First-principles data

Crystal & Space group & Case & Method & Remark & Result \\
\hline
orthorhombic CoNiAl$_3$ intermetallic & Imm2 & - & MACE-MPA-0 (machine-learned potential) & without LO-TO splitting & highest zone-center phonon frequency 346 cm-1 \\
rhombohedral Mn$_3$Ga$_4$ intermetallic & R$\bar{3}$m & (10$\bar{1}$1) slab, 3.5 Å film & PBEsol+DMFT & - & largest lasting moment of a d shell in the paramagnet 3.736 μB; largest instantaneous moment of a d shell 3.833 μB \\
hexagonal Ni$_2$Cu$_7$ intermetallic & P$\bar{6}$2m & $\mathrm{Pd_{Cu}}$ center (13-fold site), 7.14% Pd & r2SCAN meta-GGA & - & lattice constant a 6.940 Å; lattice constant c 2.478 Å; mean distance from the doped site to its 13 nearest neighbours 2.593 Å; change in volume per atom 1.875 % \\
tetragonal Cd$_4$SnSe$_5$ (cadmium tin selenide) & I4/mmm & (1 0 0) slab, 8.1 Å film & HSE06 hybrid DFT & doubtful: this k-mesh is coarse for a metal & ionization energy 5.58 eV \\